Simulation summary

Within rev-vdW-DF2, Al substituting for Ge in PtNi3GeSi3 (space group R3) (1 in 4) (remark: doubtful: the average over energy may be far from the value at the Fermi level itself, and can even change the other way) is found to have a mean density of states in a window of roughly ±0.4 eV centred on E<sub>F</sub> of 0.386 states/eV per atom.

Within LDA, a neutral aluminum monovacancy (V<sub>Al</sub>) (next to 10 Al and 1 Mn) in MnCoAl<sub>12</sub> (space group #38) (42-atom cell) is found to have a mean density of states in a window of roughly ±0.4 eV centred on E<sub>F</sub> of 0.329 states/eV per atom.